| compound | case | method | remark | shortest Zn–O bond [Å] | maximum bond distance r_max(Zn–O) [Å] |
|---|---|---|---|---|---|
| hydroxylated wurtzite ZnO(0001) with a bridging OH density of 5.6 × 10¹⁴ cm⁻² | surface Zn atom (bonded to 4 O; 1.1 Å below the adsorbate-free surface's top heavy atom) beside the adsorbed product of the step OH* + tBuOH → OtBu* + H2O, adsorbate coverage of 0.92 per nm² | r2SCAN+rVV10 | the slab has an unscreened polarization field; the product may have lower forms | 1.97 | 2.19 |
| a-InGaZnO4 (6.9 OH/nm²) | surface Zn atom (bonded to 4 O; 2.5 Å below the adsorbate-free surface's top heavy atom) beside the adsorbed product of the step O-AlEt2* + H2O → O-AlEt(OH)* + C2H6 (earlier: AlEt3 monomer binds at O-H and loses Et as C2H6), adsorbate coverage of 0.86 per nm² | r2SCAN+rVV10 | one small patch, and a learned potential made the glass; the surface is metastable, as it has a lower form; the product may have lower forms | 1.88 | 2.04 |